DFT results

[DFT-PBE] ordered PtGe₀.₅Si₀.₅ in P2₁/m: cell volume per atom = 16.2 Å3/atom
[DFT (r2SCAN)] Cr₂In intermetallic in I4/mmm: cell volume per atom = 14.3 Å3/atom
[PET-OMAD-S (machine-learned potential)] IrSSb (100) surface in Pmn2₁, slab thickness = 7.7 Å: E_surf = 1.43 J m-2
[DFT-PBE] beta-tin (100) surface, slab thickness = 17.8 Å: mean nearest-neighbour distance = 3.016 Å, slab thickness between the outermost nuclei = 14.90 Å, minimum atomic pair distance r_min = 3.014 Å
[DFT (r2SCAN)] ordered In₀.₂₅Ga₀.₇₅As₀.₇₅Sb₀.₂₅ in Cm: cell volume per atom = 25.6 Å3/atom
[DFT-PBE] NNbPTa in P1 (remark: doubtful: it includes the strain energy of another functional's geometry): ΔH_mix relative to TaNbP₂ (Imm2) and TaNbN₂ (Imm2) = 332.8 meV per atom
[DFT-PBE] GeSi2 in C2/m: unit-cell edge length a = 14.61 Å, b lattice parameter = 3.921 Å, cell length c = 9.375 Å, density = 3.314 g/cm³, mean nearest-neighbour distance = 2.387 Å, conventional unit cell angle β = 106.0 deg
[rev-vdW-DF2] MoSeTe in P6̄m2, P-for-Se substitution, 12.5% P doping, -2.4% biaxial strain in the (0001) plane: unit-cell edge length a = 3.334 Å, cell length c = 13.46 Å, ⟨d⟩ from the doped site to its 3 NNs = 2.425 Å, atomic volume change ΔΩ/Ω_0 = -1.824 %
[DFT (LDA)] potassium rubidium gold antimonide (KRb₂Au₃Sb₂) in R3̄m, Ba-for-K substitution, substituted fraction x = 1/4 (remark: doubtful: it includes the strain energy of another functional's geometry): ΔE_sub = -0.49 eV
[DFT-PBEsol] Mg₄Ag₃Au intermetallic in Im3̄m: incompressibility = 78 GPa
[vdW-DF-cx] AgCuIn₄ intermetallic in I422, (100) face, slab thickness = 6.9 Å (remark: doubtful: it includes the strain energy of another functional's geometry): E_surf = 0.79 J m-2
[DFT-PBEsol] Rb2SnF6 in P-3m1: calculated band-gap energy = 5.19 eV
[hybrid DFT (HSE06)] Al₂As₂GaP (010) surface in Imm2, slab thickness = 12.0 Å: calculated lowest direct bandgap = 2.344 eV
[MACE-MPA-0 (machine-learned potential)] As₄BiP₂Pd₈SbSr₄ in I4mm: E_form = -0.74 eV per atom
[DFT-PBE] Cu₃Al₂ intermetallic in C2/m, (100) face, slab thickness = 7.1 Å: DOS within ~0.2 eV of E_F = 0.344 states/eV per atom
[DFT-PBEsol] cadmium cobalt telluride (CdCoTe₂) in R3m (remark: not the ground state): net magnetic moment μ = 0.48 Bohr magnetons per atom